Calculated properties

| compound | space group | functional | mean atomic volume [Å3/atom] |
|---|---|---|---|
| tetragonal Cs₂F₄Sr | I4/mmm, no. 139 | DFT-r2SCAN | 23.9 |